Computed values

Formula	System	Theory	Remark	Result
melt-quenched amorphous InGaZnO4 (quench rate 3 K/ps)	O atom (bonded to 3 In and 1 Zn; 3.77 Å from the defect) at an O vacancy holding one H (charge +1; as H on metal; the missing O was bonded to 2 Ga and 1 Zn; nearest metals Ga at 1.8 Å, Ga at 2.0 Å, Zn at 2.7 Å, Zn at 2.9 Å and Zn at 3.2 Å)	LAK on r²SCAN geometries	such values missed their lab check; a learned potential made the glass; the sign means little, as η is near 1	quadrupole coupling C_Q of ¹⁷O 2.10 MHz
In-Ga-Zn oxide (amorphous, 2:1:2 metal atomic ratio)	O atom (bonded to 1 In and 3 Zn; 3.04 Å from the defect) at interstitial H (charge -1; as a hydroxyl; nearest metals Zn at 2.3 Å, In at 2.5 Å, Zn at 2.5 Å, In at 2.6 Å and Ga at 2.7 Å)	LAK on r²SCAN geometries	such values missed their lab check; a learned potential made the glass; it may ionize in a larger cell; metals trap two of the electrons, and in HSE06 such forms are almost never as stable as charge +1; includes a lasting rearrangement of the glass	quadrupole coupling C_Q of ¹⁷O 1.72 MHz
amorphous In-Ga-O with In:Ga = 2:1	O atom (bonded to 4 In; 2.94 Å from the defect) at an O vacancy holding two H (charge +2; as one H on metal and a hydroxyl; the missing O was bonded to 4 In; nearest metals In at 2.1 Å, In at 2.2 Å, In at 2.3 Å, In at 2.6 Å and In at 3.6 Å)	r²SCAN	such values missed their lab check; a learned potential made the glass; the sign means little, as η is near 1	quadrupole coupling C_Q of ¹⁷O -1.79 MHz; field-gradient asymmetry η 0.99
amorphous In-Zn oxide (In:Zn = 2:1)	O atom (bonded to 2 In and 1 Zn; 3.52 Å from the defect) at an O vacancy (charge +2; the missing O was bonded to 4 In; nearest metals In at 2.0 Å, In at 2.1 Å, In at 2.3 Å, In at 2.6 Å and In at 3.4 Å)	LAK on r²SCAN geometries	such values missed their lab check; a learned potential made the glass	quadrupole coupling C_Q of ¹⁷O 4.60 MHz
amorphous In-Zn-O with In:Zn = 1:1	O atom (bonded to 3 In and 1 Zn at 2.03 to 2.27 Å), sample 1, generated by quenching, no defect introduced	LAK on r²SCAN geometries	such values missed their lab check; a learned potential made the glass	quadrupole coupling C_Q of ¹⁷O -1.92 MHz
amorphous Ga-Zn oxide (Ga:Zn = 2:1)	O atom (bonded to 3 Ga; 2.70 Å from the defect) at an O vacancy holding one H (charge -1; as H on metal; the missing O was bonded to 3 Ga; nearest metals Ga at 1.4 Å, Ga at 1.6 Å, Ga at 2.2 Å, Ga at 3.4 Å and Zn at 3.4 Å)	HSE06 on r²SCAN geometries	such values missed their lab check; a learned potential made the glass; metals trap two of the electrons, and in HSE06 such forms are almost never as stable as charge +1	quadrupole coupling C_Q of ¹⁷O 5.14 MHz
In-Ga-Zn oxide (amorphous, 5:1:3 metal atomic ratio)	O atom (bonded to 1 In and 3 Zn; 3.05 Å from the defect) at an O vacancy holding one H (charge +1; as H on metal; the missing O was bonded to 2 In, 1 Ga and 1 Zn; nearest metals Ga at 2.0 Å, In at 2.3 Å, In at 2.5 Å, Zn at 2.5 Å and In at 3.4 Å)	HSE06 on r²SCAN geometries	such values missed their lab check; a learned potential made the glass	quadrupole coupling C_Q of ¹⁷O 1.51 MHz
In-Ga-Zn oxide (amorphous, 4:2:3 metal atomic ratio)	O atom (bonded to 1 In, 1 Ga and 2 Zn; 2.89 Å from the defect) at an O vacancy holding two H (charge +2; as one H on metal and a hydroxyl; the missing O was bonded to 4 In; nearest metals In at 2.1 Å, In at 2.3 Å, In at 2.6 Å, In at 2.6 Å and In at 3.3 Å)	HSE06 on r²SCAN geometries	such values missed their lab check; a learned potential made the glass	quadrupole coupling C_Q of ¹⁷O -2.58 MHz